At the rev-vdW-DF2//r2SCAN+rVV10 level, the reaction [C9H22NO3Si]* + Ru(tmm)(CO)3 → [C9H22NO3Si]Ru(tmm)(CO)2* + CO (Ru(tmm)(CO)3 = tricarbonyl(trimethylenemethane)ruthenium) at a full inhibitor layer of (3-aminopropyl)triethoxysilane (bound by APTES → SiC9H22NO3* + ½ H2; 1.3 per nm²) on clean ruthenium (0001) surface (1.57 nm² periodic slab model) (remark: not checked against measurements; from a constrained structure, not a true saddle) shows a transition-state energy referenced to the reactants at infinite separation of 1.92 eV and a ΔE‡ (from the adsorbed state) of 2.40 eV.
At the transition-state theory on r2SCAN+rVV10 level, the reaction O-H* + Hf(NMe2)4 → O-Hf(NMe2)3* + HNMe2 (Hf(NMe2)4 = tetrakis(dimethylamido)hafnium) at a full inhibitor layer of aniline (bound by aniline + OH* → C6H6N* + H2O; 3.3 per nm²), less one molecule per cell, on hydroxylated hexagonal La2O3(0001) (10.0 OH/nm²) (in-plane cell area 1.20 nm², pressure of the gas 10 Pa) (remark: not checked against measurements; the slab has a lower form; the surface has many forms, and lower ones may exist; with estimated vibrations) shows a log10 of the site-normalized net reaction rate in s⁻¹ at 150 °C, with competing channels neglected of -8.0, a log10 of the site-normalized net reaction rate in s⁻¹ at 250 °C, with competing channels neglected of -7.6 and a log10 of the site-normalized net reaction rate in s⁻¹ at 350 °C, with competing channels neglected of -7.4.
According to transition-state theory on rev-vdW-DF2//r2SCAN+rVV10, (cyclopentadienyl)trimethoxohafnium adsorbed on a full inhibitor layer of butanethiol (bound by BuSH + OH* → C4H9S* + H2O; 3.3 per nm²), less one molecule per cell, on amorphous HfO2 with 6.7 OH per nm² (1.19 nm² cell) (remark: not checked against measurements; one patch of a glass that a learned potential made; with estimated vibrations) has a molecular desorption activation energy from the local Arrhenius slope at 250 °C of 1.23 eV, a log10 of the molecular desorption rate constant in s⁻¹ at 150 °C of 7.1, a log10 of the molecular desorption rate constant in s⁻¹ at 250 °C of 9.9 and a log10 of the molecular desorption rate constant in s⁻¹ at 350 °C of 11.8.
According to transition-state theory on ωB97M-V//r2SCAN+rVV10 (no better than guessing on published processes), the initial uptake of bis(acetylacetonato)dicarbonylruthenium with no inhibitor on amorphous Si3N4 with NH2 and NH site densities of 4.3 and 4.3 nm⁻², respectively, vs. amorphous SiO2 with an OH site density of 4.1 nm⁻² (precursor partial pressure 10 Pa) (remark: r2SCAN+rVV10 missed its lab check on sticking probabilities; first steps on ideal surfaces, not a film's selectivity; one patch of a glass that a learned potential made; the slab has a lower form; this approach missed its lab check on selectivity; uptake on Si3N4 may be too low; uptake on SiO2 is rough) has a log10 of the uptake rate ratio of Si3N4 to SiO2 at 350 °C of -0.4.
According to r2SCAN+rVV10, the reaction Ru(C6H6)(chd·H)* + H2 → RuH(C6H6)* + chd·H2 on Si(100)-(2×1), with one H on each dimer atom, carrying the product of Si-H* + Ru(C6H6)(chd) → Si-Ru(C6H6)(chd·H)* (1.18 nm² periodic slab model) (remark: not checked against measurements; the gaseous product is hardly bound there) has an energy of the adsorbed products relative to the separated reactants of 0.29 eV.
According to r2SCAN+rVV10, the reaction O-H* + Hf(MeCp)2Me(OMe) → O-Hf(MeCp)2(OMe)* + CH4 (Hf(MeCp)2Me(OMe) = methoxo(methyl)bis(methylcyclopentadienyl)hafnium) on TiN(111) covered by a complete O layer continuing the N sublattice, with H on one third of the O atoms (1.62 nm² periodic slab model) has a r(Hf–O) for the bond formed, product structure of 2.22 Å.
At the optB88-vdW//r2SCAN+rVV10 level, the reaction O-H* + Ru(EtCp)(NC4H4) → O-Ru(EtCp)* + pyrrole (Ru(EtCp)(NC4H4) = (ethylcyclopentadienyl)(pyrrolyl)ruthenium) at a full inhibitor layer of (dimethylamino)trimethylsilane (bound by SiMe3(NMe2) + H* → SiC3H9* + C2H7N; 2.8 per nm²), less one molecule per cell, on amorphous SiO2 with 4.1 OH per nm² (1.45 nm² cell) (remark: not checked against measurements; from a constrained structure, not a true saddle; one patch of a glass that a learned potential made; the slab has a lower form; the top may be a constrained point on the way into the layer) shows a transition-state energy referenced to the reactants at infinite separation of 0.04 eV, a ΔE‡ (from the adsorbed state) of 1.01 eV and a TS energy on the inhibited surface relative to that on the uninhibited surface, each at its best site of 0.82 eV.
According to rev-vdW-DF2//r2SCAN+rVV10, the reaction RuCp2 → C10H9Ru* + H* (by C-H scission, on the surface's metal atoms; RuCp2 = bis(cyclopentadienyl)ruthenium) on W(110), with half a layer of O in threefold hollows (2×1) (1.13 nm² cell) (remark: not checked against measurements) has an energy of the adsorbed products relative to the separated reactants of -0.83 eV.
According to rev-vdW-DF2//r2SCAN+rVV10, MoOCl4 adsorbed on clean c-TaN(100), distorted (1.54 nm² periodic slab model) (remark: not checked against measurements; a bond of the adsorbed molecule is much longer than in the gas; a structure isn't fully relaxed; its electronic state is in doubt; the ideal slab's distortion is peculiar to this cell) has an adsorption energy for molecular (undissociated) adsorption, negative if favorable of -6.73 eV.
At the r2SCAN+rVV10 level, the reaction Mo(NtBu)2(NMe2)* + H2 → MoH(NtBu)(NHtBu)(NMe2)* on amorphous WO3 with 4.1 OH per nm² (a model of tungsten's native oxide), carrying the product of O-H* + Mo(NtBu)2(NMe2)2 → O-Mo(NtBu)2(NMe2)* + HNMe2 (1.46 nm² periodic slab model) (remark: one patch of a glass that a learned potential made; the precursor's own reaction is doubtful) shows a TS imaginary frequency (lower bound) of 1354 cm-1.
At the transition-state theory on r2SCAN+rVV10 level, the reaction MoO2Cl2 → MoO2Cl2* (between the inhibitors) at a full inhibitor layer of CF3C2H4SH (bound by CF3C2H4SH → C3H4SF3* + ½ H2; 5.9 per nm²) on clean molybdenum (110) surface (in-plane cell area 1.54 nm², pressure of the gas 10 Pa) (remark: not checked against measurements; from a constrained structure, not a true saddle; other bonds change too; the inhibitors move aside, over an unknown barrier; the top may be a constrained point on the way into the layer; with estimated vibrations) shows a log10 of the site-normalized net reaction rate in s⁻¹ at 250 °C, with competing channels neglected of -27.5, a log10 of the site-normalized net reaction rate in s⁻¹ at 400 °C, with competing channels neglected of -21.5 and a log10 of the site-normalized net reaction rate in s⁻¹ at 550 °C, with competing channels neglected of -17.6.
According to rev-vdW-DF2//r2SCAN+rVV10, the reaction PH2(tBu) → PH2* + tBu* (opening one of the surface's Si-Ge bonds; PH2(tBu) = (tert-butyl)phosphine) on (2×1)-reconstructed Si0.5Ge0.5(100) with each dimer atom capped by one H (1.22 nm² periodic slab model) (remark: r2SCAN+rVV10 missed its lab check on barriers; a lower path may exist; one random arrangement of the alloy) has a ΔE‡ (from the adsorbed state) of 2.04 eV and a transition-state energy referenced to the reactants at infinite separation of 1.69 eV.